First-principles data

ScGaWO6 in P-31c, #163 by DFT-r2SCAN → hole mass (harmonic mean over directions) 1.099 m_e
Ag2CuAsS4 in I-4 by TASK → hole mass (harmonic mean over directions) 0.418 m_e
MnNi2O6 in P-31m by r2SCAN+rVV10 (remark: doubtful) → hole mass (harmonic mean over directions) 3.196 m_e
KBeP in P-6m2 by HLE17 (remark: doubtful) → hole mass (harmonic mean over directions) 0.522 m_e